First-principles data

Within r2SCAN ΔSCF on r2SCAN+rVV10 geometries, a surface Hf atom (bonded to 4 F and O, and to 2 O of the adsorbate; 0.3 Å above the adsorbate-free surface's top heavy atom) beside intact adsorbed Si(OEt)4 on fluorinated monoclinic HfO2(-111), with 18.3 F per nm² (coverage 0.76 per nm²) (remark: its lab check passed, but had no case like this; the surface is metastable, as it has a lower form; its calibration, in a metal, may not carry over; a bond of the surface opens; less sure for a transition metal in a compound) is found to have a Hf 4f7/2 core-level binding energy (CLBE, from the surface's pre-adsorption vacuum level, aligned to one measured peak) of 24.65 eV.